With r²SCAN with HSE06 band edges, we obtain for a vacancy on the oxygen sublattice (VO) in Zn2WO4 (C2/c) (site 8f at 0.15 0.29 0.68) a ZPL energy for hole capture by the -1 charge state of 1.08 eV, a relaxation energy E_rel (hole capture, initial charge -1) of 0.66 eV, a ⟨ħω⟩ (h⁺ capture, initial q = -1) of 41 meV and a classical barrier for nonradiative hole capture in charge state -1 of 0.06 eV.
Calculations on a silicon-for-aluminum substitution (SiAl) in GaAl2N3 (Cc) (site 4a at 0.5 0.08 0.5) with r²SCAN with HSE06 band edges yield an ε(+1/0) − Ev of 4.49 eV and an Ec − ε(+1/0) of 0.07 eV.
With r²SCAN on a learned potential's paths, we obtain for Zn migration by the vacancy mechanism in α-ZnP2 (P43212) (charge: 2, path: the easiest) a migration energy of 1.25 eV.
With DFT-r2SCAN, we obtain for CaRuO4(111) surface (Pbcn) (outermost layer half a plane of O, subsurface O, half a plane of O and 2 O, from the bulk band edges) an ionization energy of 6.26 eV.